{"formula": "pristine Ag(111) slab", "case": "band of the umbrella of CH3 bonded to N (mixed with the antisymmetric deformation of CH3 bonded to Si; 2 modes per cell) at the reacting site after the step SiMe3(NMe2) → SiMe3* + NMe2*, supercell cross-section 1.2 nm²", "xc": "r2SCAN+rVV10", "remark": "such values missed their lab check in r2SCAN+rVV10; the product may have lower forms", "mean harmonic wavenumber weighted by IR intensity [cm⁻¹]": 1431, "harmonic freq. (deuterated, H → D) [cm⁻¹]": 1097}
{"formula": "H-terminated Si(111) (apart from the reaction site)", "case": "band of the bend of SiH bonded to three Si (4 modes per cell) beside the reacting site before the step B2H6(g) → BH3* + BH3(g) (at two neighbouring top atoms (bare Si and bare Si)), supercell cross-section 1.2 nm²", "xc": "GGA-PBEsol", "mean harmonic wavenumber weighted by IR intensity [cm⁻¹]": 590}
{"formula": "Si0.5Ge0.5(100) with OH bonded to each dimer's Si and H bonded to its Ge, alternating from side to side along the dimer row", "case": "loss peak (mostly the Ge-H stretch of GeH bonded to three Si) in the infrared difference spectrum (after less before, reacting groups only, field normal to the surface, 20 cm-1 line width) of the step O-H* + SiMe3(NMe2) → O-SiMe3* + HNMe2, supercell cross-section 1.2 nm²", "xc": "r2SCAN+rVV10", "remark": "one random arrangement of the alloy; the product may have lower forms", "harmonic vibrational frequency [cm⁻¹]": 2039}
{"formula": "cubic yttrium(III) oxide", "sg": "No. 206", "case": "H-Hf pair (H_i–Hf_Y), charge -1, C1 symmetry, local vibrational mode: the 2nd highest of 3", "xc": "RPBE at r2SCAN's lattice", "harmonic frequency [cm⁻¹]": 1090}
{"formula": "hydroxylated (101) face of α-cristobalite SiO2 with 4.9 OH nm⁻² present as single silanols", "case": "band of the Zn-O stretch of OH bonded to Zn (mixed with the Zn-O stretch of O bonded to Si and Zn; motion of the slab's own bonds; one mode per cell) at the reacting site before the step Zn-O-H* + Hf(NMe2)4 → Zn-O-Hf(NMe2)3* + HNMe2 (earlier: ZnMe2 binds at O-H and loses Me as CH4, then H2O replaces the grafted group's Me with OH, releasing CH4), supercell cross-section 1.6 nm²", "xc": "GGA-PBEsol", "remark": "such values missed their lab check in r2SCAN+rVV10; less sure, as it couples to atoms that were held", "harmonic vibrational frequency [cm⁻¹]": 651}
{"formula": "pristine Mo(110) slab", "case": "band of the antisymmetric deformation of CH3 bonded to three Mo (the higher in wavenumber of 2 such; one mode per cell) at the reacting site after the step NMe2* → NMe* + CH3* (earlier: NMe2 is adsorbed alone), supercell cross-section 1.1 nm²", "xc": "rev-vdW-DF2", "remark": "such values missed their lab check in r2SCAN+rVV10; the product may have lower forms", "harmonic vibrational frequency [cm⁻¹]": 1292}
{"formula": "hydroxylated monoclinic HfO2(001), with 7.6 bridging OH per nm²", "case": "band of the Hf-O stretch of OH bonded to three Hf (the lower in wavenumber of 2 such; one mode per cell) at the reacting site before the step O-H* + O-HfCl3* → (O)2HfCl2* + HCl (earlier: HfCl4 binds at O-H and loses Cl as HCl; one surface proton had also moved), 1.1 nm² cell", "xc": "GGA-PBEsol", "remark": "such values missed their lab check in r2SCAN+rVV10; less sure, as it couples to atoms that were held", "harmonic vibrational frequency [cm⁻¹]": 392}
{"formula": "β-phase Si3N4 (0001) surface with areal densities of 6.0 NH2/nm² and 6.0 NH/nm²", "case": "band of the Si-N stretch of NH2 bonded to Hf and Si (one mode per cell) at the reacting site before the step N-Hf(NH2)(NEtMe)2* + NH3 → N-Hf(NH2)2(NEtMe)* + HNEtMe (earlier: Hf(NEtMe)4 binds at N-H and loses NEtMe as HNEtMe, then NH3 replaces the grafted group's NEtMe with NH2, releasing HNEtMe), supercell cross-section 1.5 nm²", "xc": "r2SCAN+rVV10", "remark": "such values missed their lab check in r2SCAN+rVV10", "harmonic vibrational frequency [cm⁻¹]": 799, "harmonic freq. (deuterated, H → D) [cm⁻¹]": 774}
{"formula": "Ir(111) with 0.25 ML of O in fcc hollows, (2×2)", "case": "band of the antisymmetric Ru-C stretch of CH bonded to two C and Ru (mixed with the symmetric Ir-C stretch of CH bonded to two C and Ir; skeletal bend at CH bonded to two C and Ru; 2 modes per cell) at the reacting site after the step RuCp2 → Ru(C5H5)* + C5H5*, supercell cross-section 1.0 nm²", "xc": "rev-vdW-DF2", "remark": "such values missed their lab check in r2SCAN+rVV10; the product may have lower forms", "mean harmonic wavenumber weighted by IR intensity [cm⁻¹]": 348}
{"formula": "diamond-cubic Ge", "sg": "Fd-3m", "case": "Sb on Ge's site next to Si on Ge's site, at the measured lattice, charge +1, C3v symmetry, local vibrational mode: the highest of 2, 2-fold degenerate", "xc": "RPBE", "harmonic vibrational frequency (64-site supercell, single k-point) [cm⁻¹]": 393}
{"formula": "p(2×2)-O on Ru(0001) at a quarter monolayer in hcp hollows", "case": "band of the skeletal bend at N bonded to two C, Ru and Ti (the lower in wavenumber of 2 such; one mode per cell) at the reacting site after the step Ti(NMe2)4 → Ti(NMe2)3* + NMe2*, supercell cross-section 1.0 nm²", "xc": "GGA-PBEsol", "remark": "such values missed their lab check in r2SCAN+rVV10; the product may have lower forms", "harmonic vibrational frequency [cm⁻¹]": 452}
{"formula": "ordered Hf0.5Zr0.5O2", "sg": "No. 7", "case": "Sr-Si pair (Sr_Hf–Si_Hf), polar orthorhombic phase, Hf and Zr in alternate (001) planes, charge -2, C1 symmetry, local vibrational mode: the highest of 3", "xc": "RPBE at r2SCAN's lattice", "remark": "its lab check passed, but had no case like this", "harmonic frequency [cm⁻¹]": 854}
{"formula": "H/diamond(111) (one H on each outermost C)", "case": "band of the antisymmetric Hf-N stretch of N bonded to two C and Hf (mixed with the torsion of CH3 bonded to N; skeletal bend at N bonded to two C and Hf; 2 modes per cell) at the reacting site after the step C-H* + Hf(NMe2)4 → C-Hf(NMe2)3* + HNMe2, supercell cross-section 0.9 nm²", "xc": "GGA-PBEsol", "remark": "the product may have lower forms; less sure, as it couples to atoms that were held", "mean harmonic wavenumber weighted by IR intensity [cm⁻¹]": 291}
{"formula": "zinc-blende indium(III) phosphide", "sg": "No. 216", "case": "O-N pair (O_P–N_P), charge +1, Cs symmetry, local vibrational mode: the 2nd highest of 6", "xc": "r²SCAN", "remark": "the structure may be metastable in r2SCAN", "harmonic frequency [cm⁻¹]": 425, "harmonic vibrational frequency (64-site supercell, single k-point) [cm⁻¹]": 427, "harmonic LVM frequency (defect nitrogen as ¹⁵N instead of ¹⁴N) [cm⁻¹]": 412}
{"formula": "wurtzite zinc(II) oxide", "sg": "No. 186", "case": "Si-Cu pair (Si_Zn–Cu_Zn), charge +2, C1 symmetry, local vibrational mode: the highest of 4, mainly a stretch of O-Si", "xc": "PBEsol at r2SCAN's lattice", "remark": "its lab check passed, but had no case like this", "harmonic frequency [cm⁻¹]": 862}
{"formula": "4H-carborundum", "case": "O-C pair (O_C–C_Si), 4H polytype, charge +1, Cs symmetry, local vibrational mode: the highest of 3, mostly of atoms other than the defect's C and O, in a phonon gap", "xc": "HSE06 at r2SCAN's lattice", "remark": "its lab check passed, but had no case like this", "harmonic frequency [cm⁻¹]": 722}